With r2SCAN with semicore states, we obtain for a Zn atom (bonded to 4 O at 1.89 to 2.03 Å) in amorphous InGaZnO4 of low density (5.53 g/cm³) (defect-free, quenched sample 3) (remark: such values missed their lab check; a learned potential made the glass) a QCC C_Q for Zn-67 of -20.3 MHz. Calculations on a Zn atom (bonded to 4 O; 3.95 Å from the defect) at an O vacancy (charge 0; the missing O was bonded to 1 In, 1 Ga and 1 Zn; nearest metals Ga at 1.6 Å, Zn at 1.6 Å, In at 2.0 Å, In at 3.5 Å and Ga at 3.6 Å) in amorphous In-Ga-Zn oxide (In:Ga:Zn = 2:1:2) with r²SCAN (remark: such values missed their lab check; a learned potential made the glass) yield a QCC C_Q for Zn-67 of 30.7 MHz and an asymmetry η_Q of the quadrupole coupling tensor of 0.20. Calculations on a Zn atom (bonded to 3 O; 3.84 Å from the defect) at interstitial H (charge -1; as H on metal; nearest metals Ga at 1.6 Å, Zn at 2.0 Å, Zn at 2.8 Å, Zn at 2.9 Å and Zn at 3.1 Å) in a-Ga-Zn-O (cation ratio Ga:Zn = 1:5) with r²SCAN (remark: such values missed their lab check; a learned potential made the glass; usually not the lowest form at this charge; includes a lasting rearrangement of the glass) yield a QCC C_Q for Zn-67 of 52.5 MHz and an asymmetry η_Q of the quadrupole coupling tensor of 0.29. Calculations on a Zn atom (bonded to 5 O; 3.65 Å from the defect) at an O vacancy (charge +2; the missing O was bonded to 4 In; nearest metals In at 2.3 Å, In at 2.3 Å, In at 2.6 Å, In at 2.6 Å and In at 3.3 Å) in amorphous oxide with a metal composition of In:Ga:Zn = 4:2:3 with HSE06 on r2SCAN geometries (remark: such values missed their lab check; a learned potential made the glass) yield a QCC C_Q for Zn-67 of 9.4 MHz. With r²SCAN, we obtain for a Zn atom (bonded to 4 O; 3.42 Å from the defect) at interstitial H (charge -1; as H on metal; nearest metals Ga at 1.6 Å, Zn at 2.0 Å, Ga at 2.6 Å, Ga at 2.9 Å and Ga at 3.0 Å) in amorphous oxide with a metal composition of In:Ga:Zn = 1:3:2 (remark: such values missed their lab check; a learned potential made the glass; usually not the lowest form at this charge) a QCC C_Q for Zn-67 of 23.0 MHz and an asymmetry η_Q of the quadrupole coupling tensor of 0.70. Calculations on a Zn atom (with a share of the trapped electrons; neighbours O at 1.96, 2.05 and 2.18 Å; nearest metal Zn at 2.57 Å; 1.5 Å from the defect) at an O vacancy (charge 0; the missing O was bonded to 1 In and 3 Zn; nearest metals Zn at 1.5 Å, Zn at 1.7 Å, In at 1.9 Å, Zn at 2.5 Å and Zn at 3.6 Å) in amorphous oxide with a metal composition of In:Ga:Zn = 1:1:4 with r²SCAN (remark: such values missed their lab check; a learned potential made the glass) yield a QCC C_Q for Zn-67 of 28.5 MHz and an asymmetry η_Q of the quadrupole coupling tensor of 0.55. With HSE06 on r2SCAN geometries, we obtain for a Zn atom (bonded to 4 O at 1.91 to 2.03 Å) in a-Ga-Zn-O (cation ratio Ga:Zn = 2:1) (quenched, defect-free, sample ID 1) (remark: such values missed their lab check; a learned potential made the glass) a QCC C_Q for Zn-67 of -20.5 MHz. With r²SCAN, we obtain for a Zn atom (bonded to 4 O; 3.29 Å from the defect) at an O vacancy holding two H (charge 0; as two H on metals; the missing O was bonded to 1 In and 3 Zn; nearest metals Zn at 1.9 Å, Zn at 1.9 Å, In at 2.1 Å, Zn at 2.2 Å and In at 3.6 Å) in amorphous oxide with a metal composition of In:Ga:Zn = 5:1:6 (remark: such values missed their lab check; a learned potential made the glass; the sign means little, as η is near 1) a QCC C_Q for Zn-67 of 12.3 MHz and an asymmetry η_Q of the quadrupole coupling tensor of 0.95. With r²SCAN, we obtain for a Zn atom (bonded to 3 O; to 4 O without the defect; 2.62 Å from the defect) at an O vacancy holding one H (charge -1; as H on metal; the missing O was bonded to 1 Ga and 2 Zn; nearest metals Ga at 1.8 Å, Zn at 2.0 Å, Zn at 2.6 Å, Zn at 3.2 Å and Zn at 3.7 Å) in amorphous oxide with a metal composition of In:Ga:Zn = 1:1:2 (remark: such values missed their lab check; a learned potential made the glass; it may ionize in a larger cell; metals trap two of the electrons, and in HSE06 such forms are almost never as stable as charge +1; includes a lasting rearrangement of the glass) a QCC C_Q for Zn-67 of 47.7 MHz and an asymmetry η_Q of the quadrupole coupling tensor of 0.66. Calculations on a Zn atom (bonded to 4 O; 3.71 Å from the defect) at an O vacancy (charge 0; the missing O was bonded to 4 Zn; nearest metals Zn at 1.6 Å, Zn at 1.7 Å, Zn at 1.8 Å, Zn at 1.9 Å and Zn at 2.7 Å) in amorphous oxide with a metal composition of In:Ga:Zn = 1:3:6 with r²SCAN (remark: such values missed their lab check; a learned potential made the glass) yield a QCC C_Q for Zn-67 of 26.0 MHz and an asymmetry η_Q of the quadrupole coupling tensor of 0.32. Calculations on a Zn atom (bonded to 4 O; 2.44 Å from the defect) at interstitial H (charge +1; as a hydroxyl; nearest metals Zn at 2.4 Å, Zn at 2.6 Å, Zn at 2.6 Å, Zn at 2.6 Å and Zn at 2.7 Å) in a-In-Zn-O (cation ratio In:Zn = 1:2) with HSE06 on r2SCAN geometries (remark: such values missed their lab check; a learned potential made the glass; the structure isn't a minimum in HSE06) yield a QCC C_Q for Zn-67 of 26.1 MHz. With HSE06 on r2SCAN geometries, we obtain for a Zn atom (bonded to 4 O; 3.51 Å from the defect) at interstitial H (charge -1; as H on metal; nearest metals Zn at 1.7 Å, In at 1.8 Å, In at 3.1 Å, Zn at 3.1 Å and In at 3.3 Å) in a-In-Zn-O (cation ratio In:Zn = 1:1) (remark: such values missed their lab check; a learned potential made the glass; usually not the lowest form at this charge; includes a lasting rearrangement of the glass) a QCC C_Q for Zn-67 of -23.2 MHz. With r²SCAN, we obtain for a Zn atom (bonded to 4 O; 3.05 Å from the defect) (the higher in coupling of 2 such) at an O vacancy holding two H (charge 0; as two H on metals; the missing O was bonded to 2 Ga and 1 Zn; nearest metals Ga at 1.9 Å, Zn at 1.9 Å, Ga at 2.2 Å, Ga at 2.8 Å and In at 3.6 Å) in amorphous In-Ga-Zn oxide (In:Ga:Zn = 2:1:1) (remark: such values missed their lab check; a learned potential made the glass; includes a lasting rearrangement of the glass) a QCC C_Q for Zn-67 of 22.4 MHz and an asymmetry η_Q of the quadrupole coupling tensor of 0.25. With r²SCAN, we obtain for a Zn atom (bonded to 4 O; 3.58 Å from the defect) at interstitial H (charge +1; as a hydroxyl; nearest metals Ga at 2.4 Å, In at 2.6 Å, In at 2.7 Å, In at 2.8 Å and In at 3.1 Å) in amorphous oxide with a metal composition of In:Ga:Zn = 2:1:3 (remark: such values missed their lab check; a learned potential made the glass) a QCC C_Q for Zn-67 of -31.7 MHz and an asymmetry η_Q of the quadrupole coupling tensor of 0.75. With r2SCAN with semicore states, we obtain for a Zn atom (bonded to 5 O at 1.88 to 2.45 Å) in amorphous In-Ga-Zn oxide (In:Ga:Zn = 3:1:2) (defect-free, quenched sample 4) (remark: such values missed their lab check; a learned potential made the glass) a QCC C_Q for Zn-67 of -22.4 MHz. Calculations on a Zn atom (bonded to 4 O; 2.48 Å from the defect) at interstitial H (charge +1; as a hydroxyl; nearest metals Zn at 2.5 Å, Zn at 2.7 Å, Zn at 2.8 Å, Ga at 2.8 Å and Ga at 3.1 Å) in a-Ga-Zn-O (cation ratio Ga:Zn = 1:2) with LAK on r2SCAN geometries (remark: such values missed their lab check; a learned potential made the glass; includes a lasting rearrangement of the glass) yield a QCC C_Q for Zn-67 of 16.2 MHz. With HSE06 on r2SCAN geometries, we obtain for a Zn atom (bonded to 4 O; 3.98 Å from the defect) at an O vacancy holding two H (charge +2; as one H on metal and a hydroxyl; the missing O was bonded to 1 In and 3 Zn; nearest metals Zn at 2.0 Å, Zn at 2.3 Å, Zn at 2.4 Å, In at 2.4 Å and Zn at 3.2 Å) in a-In-Zn-O (cation ratio In:Zn = 1:3) (remark: such values missed their lab check; a learned potential made the glass) a QCC C_Q for Zn-67 of -22.6 MHz.